Computed values

Ga2AuAgZrMg2 in P2/m, no. 10 was studied in LAK, where its near-Fermi-level density of states (DOS, window half-width ≈ 0.4 eV) equals 0.394 states/eV per atom.
Within HSE06, a neutral Y antisite on the Zn site in Zn4RuY in F-43m, no. 216 (24-site supercell) is found to have a near-Fermi-level density of states (DOS, window half-width ≈ 0.4 eV) of 0.264 states/eV per atom.
Bi on the Sc site (8-fold site) in Sc5Si3 in P63/mcm, no. 193 (x_Bi = 5%) was studied in AM05, where its near-Fermi-level density of states (DOS, window half-width ≈ 0.4 eV) equals 0.703 states/eV per atom.
MoW2NbS8 in P1, no. 1 was studied in r2SCAN+D3(BJ), where its near-Fermi-level density of states (DOS, window half-width ≈ 0.4 eV) equals 0.267 states/eV per atom.